{"compound": "CuAgZnBr₄", "space_group": "P1", "system": "P1 chemical order, 67% hetero-pairs", "method": "LDA", "remark": "doubtful: it includes the strain energy of another functional's geometry", "configurational energy (P222 ordering taken as zero) [meV atom⁻¹]": 10.73}